[PBEsol ΔSCF on r2SCAN+rVV10 geometries] bare AlN(10-10), surface Al atom (bonded to 3 N, and to Cl of the adsorbate; 0.1 Å below the adsorbate-free surface's top heavy atom; one of 3 alike) beside reacted Si2Cl6 (split into Cl4Si2 (on Al and N) and 2 × Cl (on Al)), coverage 1.08 per nm² (remark: its lab check passed, but had no case like this; other products may be lower): core-level Al 2p3/2 binding-energy shift (relative to the substrate's own line) = 0.54 eV
[PBEsol ΔSCF on r2SCAN+rVV10 geometries] amorphous Al2O3 with 7.2 F per nm², surface Al atom (bonded to 4 O and F, and to O of the adsorbate; 1.9 Å below the adsorbate-free surface's top heavy atom) beside intact adsorbed CO2, coverage 0.90 per nm² (remark: its lab check passed, but had no case like this; one small patch, and a learned potential made the glass; the surface is metastable, as it has a lower form): core-level Al 2p3/2 binding-energy shift (relative to the substrate's own line) = 0.90 eV